Computed values

## film of F-43m InAs(100) on Pm-3m PbTiO3(100)
r²SCAN+rVV10 with HSE06 band edges results
band offset VBM(InAs) − VBM(PbTiO3): 2.24 eV
band offset CBM(InAs) − CBM(PbTiO3): -0.17 eV